Calculated properties

With DFT (PBEsol), we obtain for a neutral vanadium antisite on the Mo site in CrMoV₂ (Fm-3m) (32-atom cell, from the pure elements) an energy of formation of 0.17 eV.

Calculations on the v_Zn[0] defect (site 1 of 3) in Zn₃Cd₃S₅Se (P1) (24-atom cell, from the pure elements) with DFT (PBEsol) (remark: doubtful: it relaxed to a cell whose proportions differ from the given one's by over 8%) yield an energy of formation of 3.48 eV.

With DFT (PBEsol), we obtain for a neutral N vacancy (site 8 of 8) in Sc2In3Ga3N8 (Cm) (32-atom cell, from the pure elements) an energy of formation of 2.50 eV.

With r2SCAN+rVV10, we obtain for a neutral In interstitial in In2GaAl3P6 (Pm) (24-atom cell, from the pure elements) an energy of formation of 4.11 eV.

Calculations on the Co_Se[0] defect in Co₃C₂Se₂O₁₀ (C2/m) (34-atom cell, from the pure elements) with AM05 (remark: doubtful: it includes the strain energy of another functional's geometry) yield an energy of formation of 0.49 eV.

With DFT (PBEsol), we obtain for the v_Ti[0] defect (14-fold site) in AlRu₄Ti₃ (Pmmm) (32-atom cell, from the pure elements) an energy of formation of 4.97 eV.

Calculations on the Te_Ti[0] defect in half-Heusler FeTiTe (48-atom cell, from the pure elements) with MACE-MPA-0 (machine-learned potential) yield an energy of formation of 2.12 eV.

With optPBE-vdW, we obtain for the v_F[0] defect in AlSeO₄F (P-1) (28-atom cell, from the pure elements) (remark: doubtful: it includes the strain energy of another functional's geometry) an energy of formation of 5.09 eV.